Computed values

Formula & Space group & System & Functional & Calculated VBM–CBM gap [eV] \\
\hline
MnFe3Co2 & #65 & (010) surface plane, d_slab = 6.0 Å & LDA & 0.00 \\
Ba3MgAg2 & #123 & - & HSE06 & 0.00 \\